Task: estimate the HSE06 result for Mg₂SnCdSe₄ (C2/m, no. 12) (+0.75% biaxial strain in the (010) plane).
Answer: volume 23.0 Å³/atom

Task: estimate the LDA result for Cr₂HfZr₂S₈ (C2/m, no. 12).
Answer: volume 18.2 Å³/atom

Q: What does MACE-MPA-0 (machine-learned potential) give for RuPt₆Ag₃ (P3m1, no. 156)?
A: The volume is 16.0 Å³/atom.

Task: estimate the r²SCAN+D3(BJ) result for AgCu₃Zn₄ (P4/mmm, no. 123) (+1.5% uniaxial strain along [001]).
Answer: volume 13.0 Å³/atom

Task: estimate the BEEF-vdW result for Hf₄WN₄ (I4/m, no. 87).
Answer: volume 12.4 Å³/atom

Task: estimate the SCAN+rVV10 result for AgCuBi (I4/mmm, no. 139).
Answer: volume 19.6 Å³/atom

Task: estimate the PET-OMAD-S (machine-learned potential) result for Zr3Bi2Sn (Cmcm).
Answer: volume 24.1 Å³/atom

Task: estimate the PET-MAD-S 1.6 (machine-learned potential) result for Sn4Ge4SeSTe6 (P-1) (-1.2% biaxial strain in the (001) plane).
Answer: volume 27.8 Å³/atom